Calculations on Ca1 S3 (space group Aea2) (-0.75% biaxial strain in the (001) plane) with PBEsol yield an energy relative to the unstrained cell of 0.550 meV/atom and a mean in-plane stress, positive in tension of -0.556 GPa.

Calculations on BaSiF6 (space group Fm-3m) (+3% biaxial strain in the (001) plane) with r2SCAN+D3(BJ) yield an energy relative to the unstrained cell of 12.62 meV/atom and a mean in-plane stress, positive in tension of 3.102 GPa.

With PBEsol, we obtain for Cl2 H1 K3 (space group P$\bar{3}$m1) (-0.75% uniaxial strain along [11-20]) an energy relative to the unstrained cell of 0.097 meV/atom and a uniaxial stress, positive in tension of -0.149 GPa.

Calculations on La2 Mg1 (space group Cmcm) (+0.5% biaxial strain in the (001) plane) with SevenNet-l3i5 (machine-learned potential) yield an energy relative to the unstrained cell of 0.264 meV/atom and a mean in-plane stress, positive in tension of 0.255 GPa.